Calculated properties

| crystal | symmetry | system | method | remark | result |
|---|---|---|---|---|---|
| Al₆Cu₅Rh | Cmmm | - | HISS | - | density of states within about 0.4 eV of the Fermi energy 0.134 states/eV per atom |
| Rh₈Cr | I4/mmm | - | r²SCAN | - | density of states within about 0.4 eV of the Fermi energy 1.028 states/eV per atom |
| Al₂NiRu₂Nb | Amm2 | Ga_Al (next to 4 Al, 2 Nb, 4 Ni and 4 Ru), 25% Ga | GGA-PBEsol | - | density of states within about 0.4 eV of the Fermi energy 0.557 states/eV per atom |
| ZnCu₆O₈ | I4/mmm | P_O, 1 in 16 | GGA-PBEsol | - | density of states within about 0.4 eV of the Fermi energy 0.409 states/eV per atom |
| Ni₅Pt₇ | P2/m | - | HSE | doubtful: the cells may be in different spin or electronic states, so their differences needn't come from the stated change | density of states within about 0.4 eV of the Fermi energy 0.425 states/eV per atom; spin polarization near E_F -18.96 %; maximum local spin moment 1.325 Bohr magnetons |
| L12 Pt₃Ti | Pm3̄m | Ba_Ti, 1 in 8 | PBEsol+SOC | doubtful | density of states within about 0.4 eV of the Fermi energy 0.436 states/eV per atom |
| Ta4ZnGaC2 | P-6m2 | Cd substituting for Ga, 1 in 4 | r²SCAN+rVV10 | - | density of states within about 0.4 eV of the Fermi energy 0.334 states/eV per atom |
| Pt₃RuCa₂Si₄ | P4̄m2 | V_Pt (q = 0) (4-fold site), 40-atom cell | AM05 | - | density of states within about 0.4 eV of the Fermi energy 0.435 states/eV per atom |
| Rh₈LaMg₃ | Cm | Mg_Rh (q = 0) (site 2 of 4), 36-atom cell | r²SCAN | - | density of states within about 0.4 eV of the Fermi energy 0.772 states/eV per atom |
| V₂WNbS₅Te₃ | Pm | - | r²SCAN | - | density of states within about 0.4 eV of the Fermi energy 0.364 states/eV per atom; spin polarization near E_F -37.80 %; maximum local spin moment 1.242 Bohr magnetons |
| Sn₂Pt₄LaCa | P6̄m2 | Sb_Sn, 1 in 8 | BEEF-vdW | - | density of states within about 0.4 eV of the Fermi energy 0.508 states/eV per atom |
| V12AsP3 | Fm-3 | - | mBEEF | - | density of states within about 0.4 eV of the Fermi energy 0.722 states/eV per atom |
| Pd₄W | R3̄m | - | HSE12s | - | density of states within about 0.4 eV of the Fermi energy 0.823 states/eV per atom |
| Hf3Se2Te4 | P3m1 | - | HSE06+D3(BJ) | doubtful | density of states within about 0.4 eV of the Fermi energy 0.109 states/eV per atom |
| NiPt₅Co₄ | P4/mmm | Mn_Co (site 2 of 2), 12.5% Mn | GGA-PBEsol | - | density of states within about 0.4 eV of the Fermi energy 1.208 states/eV per atom; spin polarization near E_F -35.66 %; total spin magnetic moment of the cell 20.98 Bohr magnetons; maximum local spin moment 3.348 Bohr magnetons |
| GaNb₄C₂P | P6̄m2 | Sn_Ga, 1 in 4 | GGA-PBEsol | - | density of states within about 0.4 eV of the Fermi energy 0.391 states/eV per atom |
| LaYCo2 | C2 | Zn substituting for Co (site 1 of 2), 1 in 14 | HSE | doubtful: it relaxed to a cell whose proportions differ from the given one's by over 8% | density of states within about 0.4 eV of the Fermi energy 0.528 states/eV per atom |
| UAuSb2 | P4/nmm | - | r²SCAN-L | - | density of states within about 0.4 eV of the Fermi energy 0.860 states/eV per atom; maximum local spin moment 2.509 Bohr magnetons |
| MgAg6Bi | P-6m2 | neutral Ag vacancy (site 2 of 2), 24-atom cell | HSEsol | - | density of states within about 0.4 eV of the Fermi energy 0.292 states/eV per atom |
| InCu₄Ca | F4̄3m | - | r²SCAN+SOC | - | density of states within about 0.4 eV of the Fermi energy 0.415 states/eV per atom |
| In₃Zn₄Sr₂Ge | C222 | Ga_Zn (site 2 of 3), 1 in 12 | v2-sregTM | - | density of states within about 0.4 eV of the Fermi energy 0.341 states/eV per atom |
| PtIrLa₃ | C2/m | Fe_Pt, 1 in 6 | BEEF-vdW | - | density of states within about 0.4 eV of the Fermi energy 0.764 states/eV per atom |
| HgNaRb₂F₆ | Fm3̄m | Cd_Hg, 1 in 4 | LDA | doubtful: the cells may differ in a second way, such as a distortion that only some of them made, so their differences needn't come from the stated change | density of states within about 0.4 eV of the Fermi energy 0.492 states/eV per atom |
| NiPdCo₄Fe₆ | P4mm | Mn_Co (next to 5 Co and 8 Fe), 12.5% Mn | v2-sregTM | - | density of states within about 0.4 eV of the Fermi energy 0.859 states/eV per atom; spin polarization near E_F -47.13 %; total spin magnetic moment of the cell 49.01 Bohr magnetons; maximum local spin moment 2.911 Bohr magnetons |
| In₅P₄As | C2/m | Oᵢ (q = 0), 30-atom cell | GGA-PBEsol | - | density of states within about 0.4 eV of the Fermi energy 0.396 states/eV per atom |
| alpha-MoB2 | P6/mmm | Gd substituting for Mo, 1 in 8 | r²SCAN+SOC | - | density of states within about 0.4 eV of the Fermi energy 0.413 states/eV per atom; total spin magnetic moment of the cell 6.041 Bohr magnetons; maximum local spin moment 6.657 Bohr magnetons; largest single-atom μ_orb (magnitude) 0.004 Bohr magnetons |
| TaNb3Co12 | Im-3m | - | MS1 | - | density of states within about 0.4 eV of the Fermi energy 0.634 states/eV per atom |
| YCa₃ | P4/nmm | - | GAM | - | density of states within about 0.4 eV of the Fermi energy 1.257 states/eV per atom |
| Pd19PtAl8 | C2 | - | SOGGA | - | density of states within about 0.4 eV of the Fermi energy 0.380 states/eV per atom |
| Mo₃TaSe₈ | Imm2 | - | MS-PBEl | - | density of states within about 0.4 eV of the Fermi energy 0.308 states/eV per atom |
| Zn₂Pt₇Ca₃ | C2/m | Cd_Zn, 1 in 6 | r²SCAN | - | density of states within about 0.4 eV of the Fermi energy 0.476 states/eV per atom |
| L12 Ni3Fe | Pm-3m | Pd substituting for Fe, 1 in 8 | vdW-DF-cx | - | density of states within about 0.4 eV of the Fermi energy 0.952 states/eV per atom; spin polarization near E_F -52.54 %; total spin magnetic moment of the cell 34.09 Bohr magnetons; maximum local spin moment 2.899 Bohr magnetons |